{"compound": "AlI3 on Al/Ni-terminated NiAl(110) with preadsorbed acac (2.4 nm⁻²)", "system": "1.64 nm² cell, acac: acetylacetonate", "method": "rev-vdW-DF2", "remark": "it may split as it lands", "minimum bond length from adsorbed-species aluminum to surface nickel [angstrom]": 2.30, "d_min(Al_ads-Al_surf) [angstrom]": 3.02, "minimum bond length from adsorbed-species iodine to surface nickel [angstrom]": 2.70, "minimum bond length from adsorbed-species iodine to surface aluminum [angstrom]": 3.14, "longest Al–I bond in the adsorbed species [angstrom]": 2.96}
{"compound": "β-Si3N4(0001) with 6.0 NH2 and 6.0 NH per nm²", "system": "band of the rock of CH3 bonded to C (mixed with the twist of CH2 bonded to C and Si; one mode per cell) at the reacting site after the step N-H* + Si(nPr)(OMe)3 → N-Si(nPr)(OMe)2* + MeOH, 1.5 nm² cell", "method": "GGA-PBEsol", "remark": "not checked against measurements; the product may have lower forms; rough, from few k-points", "in-plane infrared intensity Ix + Iy per cell [km/mol]": 2.3}
{"compound": "initially uncovered monoclinic-phase WO3 (001) facet following adsorption of 3.7 HCl per square nanometre", "system": "cell area 1.08 nm²", "method": "r2SCAN+rVV10", "remark": "from a provisional projection", "mean ICOHP for Cl-W pairs where the added Cl binds to 1 W [eV]": -3.37, "ICOBI-derived mean bond order of Cl–W bonds formed by added Cl having 1 W in the first coordination shell": 0.53}
{"compound": "4H-SiC", "space_group": "P63mc", "system": "vanadium (V, which isn't a vacancy) on Si's site next to interstitial F, 4H polytype, charge -1, spin 1/2, on the hexagonal site of Si, about Cs symmetry, nucleus: V with 1 F at 1.89 Å and 4 C at 1.99 to 2.03 Å, part of the defect and with the most spin", "method": "DD-PBE0 on HSE06 geometries", "remark": "a mean over unlike nuclei or directions", "site spin magnetisation (Voronoi-cell integration) [electrons]": 0.992}
{"compound": "WN", "space_group": "Pm-3m, #221", "system": "Cl_{i}, Cl kicks out one N and occupies its site, HCl and H2 partial pressures of 1 bar each, neglecting compound formation", "method": "RPBE on rescaled r2SCAN geometries", "remark": "not checked against measurements; the lowest interstitial has a host atom off its site, which may take a high barrier to reach; in the undisturbed crystal it would dissolve less, bind to vacancies much more strongly and perhaps move faster", "base-10 logarithm of the solid solubility of chlorine at 100 °C in atoms per matrix atom": -65.9, "base-10 logarithm of the solid solubility of chlorine at 400 °C in atoms per matrix atom": -38.6, "base-10 logarithm of the solid solubility of chlorine at 800 °C in atoms per matrix atom": -25.9}
{"compound": "amorphous GaZnO_x (Ga/Zn = 1/2)", "system": "Ga atom (bonded to 4 O; 3.36 Å from the defect) at interstitial H (charge +1; as a hydroxyl; nearest metals Zn at 2.4 Å, Zn at 2.5 Å, Ga at 2.6 Å, Zn at 2.7 Å and Ga at 3.4 Å)", "method": "LAK on r2SCAN geometries", "remark": "such values missed their lab check; a learned potential made the glass; includes a lasting rearrangement of the glass; the sign means little, as η is near 1", "⁷¹Ga C_Q [MHz]": -19.4}
{"compound": "amorphous InGaZnO_x (In/Ga/Zn molar ratio 2/1/3)", "system": "O atom (bonded to 4 In; 2.84 Å from the defect) at an O vacancy holding one H (charge +1; as H on metal; the missing O was bonded to 1 In, 1 Ga and 1 Zn; nearest metals Zn at 1.9 Å, In at 2.2 Å, In at 3.0 Å, Zn at 3.1 Å and Zn at 3.1 Å)", "method": "LAK on r2SCAN geometries", "remark": "such values missed their lab check; a learned potential made the glass; includes a lasting rearrangement of the glass", "¹⁷O C_Q [MHz]": 2.20}
{"compound": "AlBrCl2* on Al-terminated D0₂₃ (tI16) ZrAl3(110)", "method": "RPBE//rev-vdW-DF2", "remark": "the same calculation in rev-vdW-DF2 missed its lab check on binding energies", "harmonic free energy of adsorption at 10 Pa and 200 °C [eV]": -0.07, "harmonic free energy of adsorption at 10 Pa and 300 °C [eV]": 0.19, "harmonic free energy of adsorption at 10 Pa and 400 °C [eV]": 0.45}
{"compound": "interstitial H near the interface of amorphous Al2O3 on SnO(001)", "system": "0.0 Å deep on the SnO side of interface 1, q = +1 bonds to 1 O, q = -1 bonds to 1 Sn", "method": "HSE06+D3(BJ)", "remark": "one site in one model; one charge is only metastable; includes a wider rearrangement of the stack; the H stays a proton, with its electrons on the stack's own atoms; its depth differs with its charge; this method missed its lab check; includes rebonding", "ET,vert(0→+1) − EV(SnO) [eV]": 0.48, "Franck-Condon relaxation energy in charge state +1 after the vertical transition from 0 [eV]": 1.80, "mass-weighted distortion ΔQ (+1/0) [amu^½ Å]": 13.3}
{"compound": "α-cristobalite SiO2(101) slab with 4.9 single Si–OH groups per square nanometer of surface", "system": "reaction O-W(NtBu)2(NMe2)* + H → O-W(NtBu)2(NMeCH2)* + H2 (hydrogen abstraction by a radical; following O-H* + W(NtBu)2(NMe2)2 → O-W(NtBu)2(NMe2)* + HNMe2; the grafted W is bonded to one O of the surface), simulation cell of area 1.63 nm²", "method": "rev-vdW-DF2//r2SCAN+rVV10", "remark": "not checked against measurements", "forward barrier from the adsorbed state [eV]": -0.03, "ΔE‡ relative to separated reactants [eV]": -0.11, "E(TS) − E(adsorbed products) [eV]": 0.70, "largest energy rise from any state to any later state along the reaction coordinate, including product desorption [eV]": 0.05}
{"compound": "(100)-oriented Si slab with a 2×1 reconstruction and every dimer atom singly terminated by F", "system": "one impact of a neutral 25 eV Ne atom, θ = 0°, impact point 0.1 Å from the uppermost Si atom, impact parameter 0.59 Å to an F at +1.5 Å and 0.10 Å to an Si at 0 Å relative to the top, Ts = 0 K", "method": "r²SCAN", "remark": "not checked against measurements; one trajectory, not a mean", "ΔE from the pre-impact slab and free projectile to the relaxed slab and everything that left it, at rest [eV]": 3.27}
{"compound": "loss of one H atom from adsorbed CH3CH(CH3)OH to the Mo(110) surface, leaving CH3CH(CH3)O* and H*, at a C6H6 precoverage of 1.7 per nm²", "system": "A = 1.75 nm²", "method": "RPBE//rev-vdW-DF2", "remark": "any barrier to entering the layer is left out", "TS energy vs. gas-phase reactant [eV]": 0.56}
{"compound": "amorphous InGaZnO_x (In/Ga/Zn molar ratio 5/1/6)", "system": "In atom (bonded to 5 O; 2.58 Å from the defect) at interstitial H (charge -1; as H on metal; nearest metals Zn at 1.6 Å, In at 2.6 Å, Zn at 2.7 Å, Ga at 3.1 Å and Zn at 3.1 Å)", "method": "LAK on r2SCAN geometries", "remark": "such values missed their lab check, which had only other elements; a learned potential made the glass; usually not the lowest form at this charge; includes a lasting rearrangement of the glass", "¹¹⁵In quadrupole coupling C_Q (eQV_zz/h) [MHz]": 140}
{"compound": "nitrided SiO2 on the polar faces of 4H-SiC", "system": "Si atom (bonded to 1 H at 1.74 Å and 4 C at 1.90 to 1.98 Å; bonded to the added H; 3.2 Å into the 4H-SiC from the interface at the Si face (0001) of 4H-SiC) at interstitial H (charge -1; 2.5 Å into the 4H-SiC from the interface at the Si face (0001) of 4H-SiC) in a stack", "method": "HSE", "remark": "one small model of the interface", "q_IAO(Si) in the ground state [e]": 1.05}
{"compound": "Zn substituting for Ta in amorphous Ta4N", "system": "averaged over the different sites", "method": "PBEsol on r2SCAN geometries", "remark": "not checked against measurements; a learned potential made the glass; sites were chosen for an easy hop of the host's atom", "binding energy with an adjacent tantalum vacancy, positive when binding is favorable [eV]": 0.01, "vacancy-mediated migration barrier into an adjacent Ta vacancy [eV]": 0.39, "excess activation energy of vacancy-mediated hopping over Ta's own (hop barrier difference less vacancy binding) [eV]": -0.39}
{"compound": "gas-phase ligand exchange TiCpCl3 + AlCl3 → TiCl4 + AlCpCl2", "method": "ωB97X-D3(BJ)", "reaction entropy change ΔS at 298 K and a pressure of 1 bar [J/(mol K)]": 1.4, "ΔZPE of reaction [kJ mol⁻¹]": -2.5}